{"formula": "ZrSn2S6", "case": "sheet, +0.5% biaxial strain in its plane", "xc": "HSE06@PBE", "ionization energy [eV]": 7.28}
{"formula": "ordered SnSe0.5S0.5", "case": "two-dimensional (2D) nanosheet, in the unit cell of Ge2SeS", "xc": "LDA", "ionization energy [eV]": 4.35}
{"formula": "VS2", "case": "sheet, +3% biaxial strain in its plane", "xc": "HSE06", "ionization energy [eV]": 6.83}
{"formula": "BiSbSeTe2", "case": "sheet", "xc": "HSEsol", "remark": "doubtful", "ionization energy [eV]": 5.70}
{"formula": "ZrS2", "case": "sheet", "xc": "PBE", "ionization energy [eV]": 6.46}
{"formula": "ordered W0.5Mo0.5Te2", "case": "two-dimensional (2D) nanosheet, strained -1.2% along both in-plane axes", "xc": "PBE", "ionization energy [eV]": 4.75}
{"formula": "ordered GeS0.5Se1.5", "case": "two-dimensional (2D) nanosheet, in the unit cell of Sn2SSe3", "xc": "PBE+SOC", "remark": "doubtful", "ionization energy [eV]": 6.28}
{"formula": "NiPtO4 (nickel platinum oxide)", "case": "two-dimensional (2D) nanosheet, strained +1% along both in-plane axes", "xc": "PBE", "ionization energy [eV]": 7.54}
{"formula": "ScAsSe2Te", "case": "two-dimensional (2D) nanosheet", "xc": "PBE", "remark": "doubtful", "ionization energy [eV]": 5.39}
{"formula": "ordered Sn0.5Ge0.5Se", "case": "two-dimensional (2D) nanosheet", "xc": "HSE06", "remark": "doubtful", "ionization energy [eV]": 5.05}
{"formula": "ordered GaSe0.75S0.25", "case": "two-dimensional (2D) nanosheet", "xc": "PBEsol", "ionization energy [eV]": 5.97}
{"formula": "Pt2ZrTiS8 (platinum zirconium titanium sulfide)", "case": "two-dimensional (2D) nanosheet, in the unit cell of Hf2ZrTiS8", "xc": "PBE", "ionization energy [eV]": 6.27}
{"formula": "MoW3Se6Te2", "case": "sheet, +2% uniaxial strain in its plane, at right angles to a shortest lattice vector", "xc": "PBE", "remark": "doubtful", "ionization energy [eV]": 4.81}
{"formula": "NbOBrI", "case": "two-dimensional (2D) nanosheet", "xc": "HSE06", "ionization energy [eV]": 6.06}
{"formula": "Bi", "case": "two-dimensional (2D) nanosheet", "xc": "HSEsol", "remark": "doubtful: the k-points may have missed a band edge, or a crossing of bands", "ionization energy [eV]": 4.20}
{"formula": "ordered In0.5Ga0.5Te", "case": "two-dimensional (2D) nanosheet", "xc": "PBE", "ionization energy [eV]": 5.34}
{"formula": "GaSbSe3", "case": "sheet", "xc": "HSE06@PBE", "remark": "doubtful", "ionization energy [eV]": 5.06}
{"formula": "SnO2", "case": "sheet", "xc": "rev-vdW-DF2", "ionization energy [eV]": 8.47}
{"formula": "WSSe", "case": "two-dimensional (2D) nanosheet", "xc": "HSE06", "remark": "doubtful", "ionization energy [eV]": 5.46}
{"formula": "InSe (indium selenide)", "case": "two-dimensional (2D) nanosheet, strained -0.75% along both in-plane axes", "xc": "PBE+D3(BJ)+SOC", "ionization energy [eV]": 5.94}
{"formula": "ordered MoS0.5Se1.5", "case": "two-dimensional (2D) nanosheet, strained -0.8% along both in-plane axes", "xc": "PBEsol", "remark": "doubtful", "ionization energy [eV]": 5.62}
{"formula": "InSbTe3", "case": "two-dimensional (2D) nanosheet, strained +3.2% along both in-plane axes", "xc": "MS2", "remark": "doubtful", "ionization energy [eV]": 5.55}
{"formula": "PtSSe", "case": "sheet", "xc": "r²SCAN", "remark": "doubtful", "ionization energy [eV]": 5.88}
{"formula": "Bi2Se3", "case": "sheet", "xc": "LDA", "ionization energy [eV]": 6.09}